First-principles data

At the DD-PBE0+SOC level, thallium monofluoride (TlF) (space group P4/nmm) (at 0.5 GPa) shows a theoretical smallest direct gap of 4.106 eV.

According to GAM, Ba4SiP (space group P4/mmm) has a volume of 41.0 Å³ per atom.